DFT results

r²SCAN run on Fe₂ZnAl in P4/mmm, #123 finished: electronic density of states near the Fermi level (within about 0.4 eV) = 0.545 states/eV per atom, DOS spin polarization near E_F = -38.10 %, largest atomic spin magnetic moment = 2.608 Bohr magnetons
BLYP run on MgVRuCo in F-43m, #216, neutral missing Mg atom, supercell size: 32 atoms finished: electronic density of states near the Fermi level (within about 0.4 eV) = 0.582 states/eV per atom
LDA run on Mg₃AgIn in Pm-3m, #221, neutral antisite Ag on the In sublattice, supercell size: 30 atoms finished: electronic density of states near the Fermi level (within about 0.4 eV) = 0.320 states/eV per atom
SOGGA run on MgZrRhCu in F-43m, neutral Mg vacancy, 32-atom cell finished: electronic density of states near the Fermi level (within about 0.4 eV) = 0.728 states/eV per atom
MS-PBEl run on CaNi₂SiAs in I4mm, #107 finished: electronic density of states near the Fermi level (within about 0.4 eV) = 0.601 states/eV per atom
GGA-PBEsol run on AlB2-type YB2 in P6/mmm, Lu substituting for Y, 1 in 8 finished: electronic density of states near the Fermi level (within about 0.4 eV) = 0.331 states/eV per atom
LDA run on TiNbMo₂Al₁₂ in I4/mmm, #139, neutral interstitial N atom, supercell size: 32 atoms finished: electronic density of states near the Fermi level (within about 0.4 eV) = 0.345 states/eV per atom
LDA run on TiSn2TaS8 in P2/m (remark: doubtful) finished: electronic density of states near the Fermi level (within about 0.4 eV) = 0.284 states/eV per atom
GGA-PBEsol run on CaMgLa4Se2S4 in Pm finished: electronic density of states near the Fermi level (within about 0.4 eV) = 0.377 states/eV per atom, ΔE_mix vs. P2/m CaMgLa₄S₆ and P2/m CaMgLa₄Se₆ = 14.08 meV per atom
r2SCAN+SOC run on Ti₂Mo₄Si₅ in C2/c, #15 finished: electronic density of states near the Fermi level (within about 0.4 eV) = 0.581 states/eV per atom
HSE06 run on InGa₂N₂As in Imm2, #44, neutral missing As atom, supercell size: 30 atoms finished: electronic density of states near the Fermi level (within about 0.4 eV) = 0.096 states/eV per atom
HSE06 run on LaScPd₂ in P4/mmm, #123 finished: electronic density of states near the Fermi level (within about 0.4 eV) = 0.675 states/eV per atom
GGA-PBEsol run on Hf₃Cu₂Zn₉ in C2/m, #12 finished: electronic density of states near the Fermi level (within about 0.4 eV) = 0.456 states/eV per atom
GGA-PBEsol run on gamma2-Mn₅Al₈, Ag at the Mn position (next to 6 Al and 6 Mn), 1 out of 10 (remark: doubtful) finished: electronic density of states near the Fermi level (within about 0.4 eV) = 0.591 states/eV per atom, DOS spin polarization near E_F = -14.59 %, net μ_spin per cell = 5.832 Bohr magnetons, largest atomic spin magnetic moment = 1.603 Bohr magnetons
HSEsol run on Sc₂ZrIr₉ in P4/mmm, #123, neutral missing Sc atom, supercell size: 24 atoms finished: electronic density of states near the Fermi level (within about 0.4 eV) = 0.608 states/eV per atom
HISS run on HfZrTa₂Te₈ in P-3m1, #164, S at the Te position (site 1 of 4), 1 out of 24 finished: electronic density of states near the Fermi level (within about 0.4 eV) = 0.349 states/eV per atom
HSE06 run on TiTaNbIr in F-43m, #216, neutral missing Ti atom, supercell size: 32 atoms finished: electronic density of states near the Fermi level (within about 0.4 eV) = 0.637 states/eV per atom
revTPSS run on WMoSiGe3 in Amm2 finished: electronic density of states near the Fermi level (within about 0.4 eV) = 0.208 states/eV per atom
SCAN+rVV10 run on Ta3W3Mo in R3m, neutral Ta vacancy (next to 2 Ta and 6 W), 28-atom cell finished: electronic density of states near the Fermi level (within about 0.4 eV) = 0.644 states/eV per atom
HSE06 run on TaCo₂B₄ in Immm, #71 finished: electronic density of states near the Fermi level (within about 0.4 eV) = 0.189 states/eV per atom
r2SCAN-L run on Ti₇VSi₈ in Pmmm, #47, Hf at the Ti position (site 5 of 5), x_Hf = 14.3% finished: electronic density of states near the Fermi level (within about 0.4 eV) = 0.606 states/eV per atom
GGA-PBEsol run on MoN in P3m1, #156, Cr at the Mo position, 1 out of 18 finished: electronic density of states near the Fermi level (within about 0.4 eV) = 0.548 states/eV per atom, DOS spin polarization near E_F = 3.66 %, net μ_spin per cell = 1.37 Bohr magnetons, largest atomic spin magnetic moment = 1.350 Bohr magnetons
GGA-PBEsol run on Ti2Ru3Ni2Al3 in P4mm finished: electronic density of states near the Fermi level (within about 0.4 eV) = 0.418 states/eV per atom
HSE06 run on Ti₂TaGe in P4/mmm, #123, In at the Ge position, 1 out of 8 finished: electronic density of states near the Fermi level (within about 0.4 eV) = 0.582 states/eV per atom